compound; symmetry; system; theory; remark; result
Al replacing Hf in the TaN(001)/m-HfO2(001)/TaN(001) MIM stack; -; 8.8 Å from the electrode's outer plane at interface 2, in the monoclinic HfO2, at a site bonded to 7 O, 7.5×10¹³ per cm²; LAK; one site in one model; "charge state at the electrode Fermi level -1 e; Bader electron transfer from the defect to the electrode -0.34; Bader partial charge of Al 2.60 e"
Br in place of one Si atom 4.5 Å below the Si-terminated CoSi2(111) surface; -; -; rev-vdW-DF2; -; "perpendicular height of bromine measured from the outermost atoms of the clean surface -4.53 Å; off-centre displacement of the bromine atom 0.01 Å; distance between Br and the closest Co atom 2.36 Å; distance between Br and the closest Si atom 2.78 Å; Bader charge on Br -0.32 e; greatest distance moved by a host atom 0.27 Å"
AlMe2Cl adsorbed on amorphous Si3N4 with 4.3 NH2 and 4.3 NH per nm²; -; coverage 0.86 per nm², intact; r²SCAN+rVV10; "one small patch, and a learned potential made the glass; the surface is metastable, as it has a lower form"; "shortest Al-N bond length between adsorbate and surface 1.97 Å; d_min(H···Cl) for N-H···Cl hydrogen bonds donated by the surface 2.35 Å; largest change in Al-Cl bond length on adsorption 0.108 Å; largest change in Al-C bond length on adsorption 0.032 Å"
single copper adatom on the (110) surface of molybdenum whose outermost layer is 25 at.% copper; -; -; RPBE; "not checked against measurements; the added element's arrangement is assumed"; "adatom migration barrier for hopping in the most favorable direction 0.354 eV; exchange diffusion barrier with a surface atom 0.828 eV"
bare TiN(100) surface; -; "reaction [C8H10N]* + Ru(EtCp)2 → EtCp* + [C8H10N]Ru(EtCp)* (Ru(EtCp)2 = bis(ethylcyclopentadienyl)ruthenium) at a full inhibitor layer of N,N-dimethylaniline (bound by PhNMe2 → C8H10N* + ½ H2; 2.2 per nm²), 1.78 nm² cell"; r²SCAN+rVV10; "not checked against measurements; from a constrained structure, not a true saddle"; ETS relative to the separated reactants 6.31 eV
Rh; Fm-3m; unsupported (111) film with a thickness of 1.76 nm, made, 8 atomic layers, with 8 N atoms/nm² adsorbed in an ordered layer on the top face; RPBE on rescaled r²SCAN geometries; functionals differ widely on its moments; maximum atomic magnetic moment 0.00 Bohr magnetons
gas-phase reaction Al(CH3)ClI → AlI + CH3Cl; -; -; ωB97M-V//PBE0-D3(BJ); "this method missed its lab check on main-group barriers; the program warned about an electronic state"; enthalpy barrier at 298 K for one step 424.5 kJ/mol
C2H4* → CH2CH* + H* on Pt(111); -; -; rev-vdW-DF2; this method missed its lab check; "activation energy from the adsorbed reactant 0.70 eV; ETS relative to the gas-phase reactant -0.79 eV"